According to HISS, H interstitial near the m-HfO2(001)/a-SiO2 interface (0.9 Å into the amorphous SiO2 from interface 1, bonded to 1 O at charge +1, bonded to 1 Si at charge -1, Fermi level at the VBM of monoclinic HfO2, against H2 molecules) (remark: one site in one model; not checked against measurements) has an E_f (q = +1) of -4.39 eV and an E_f (q = -1) of 5.66 eV.
According to r2SCAN, a Ga atom (bonded to 4 O; 3.16 Å from the defect) at interstitial H (charge -1; as a hydroxyl; nearest metals Ga at 2.5 Å, Ga at 2.7 Å, In at 2.8 Å, Ga at 3.2 Å and Zn at 3.2 Å) in amorphous InGaZnO4 (remark: such values missed their lab check; a learned potential made the glass; it may ionize in a larger cell; metals trap two of the electrons, and in HSE06 such forms are almost never as stable as charge +1; includes a lasting rearrangement of the glass) has a gallium-71 quadrupolar coupling C_Q of 21.0 MHz and an electric-field-gradient (EFG) asymmetry η of 0.60.